Calculated properties

Compound  Space group  System  Theory  Result
Co4Ni  Immm  +2.4% biaxial strain in the (100) plane, other dimensions held  MEAM (force field)  min. optical phonon freq. at Γ (imag. as negative) 120.7 cm^-1
Cs2Sn2Cl5I  Amm2  +2% biaxial strain in the (001) plane, other dimensions held  DFT (PBEsol)  min. optical phonon freq. at Γ (imag. as negative) -72.03 cm^-1
Ga3AlP3N  Pmm2  -  HSEsol  min. optical phonon freq. at Γ (imag. as negative) 98.43 cm^-1
In2C3N6  C2/m  -  DFT (PBEsol)  min. optical phonon freq. at Γ (imag. as negative) 82.99 cm^-1; average ε∞ 5.548; isotropically averaged refractive index n(λ → ∞) 2.356
Sc2HfCu  P4/mmm  -  HSE12s+SOC  min. optical phonon freq. at Γ (imag. as negative) 90.98 cm^-1
KSnClI2  P2_1/m  -  rVV10  min. optical phonon freq. at Γ (imag. as negative) 28.29 cm^-1
CoCu5  P4/mmm  +1.5% uniaxial strain along [001]  PET-OMat-S (machine-learned potential)  min. optical phonon freq. at Γ (imag. as negative) 82.29 cm^-1
AuBiS2  R-3m  +1.5% biaxial strain in the (0001) plane  DFT (PBEsol)  min. optical phonon freq. at Γ (imag. as negative) 42.46 cm^-1; average ε∞ 9.822; isotropically averaged refractive index n(λ → ∞) 3.134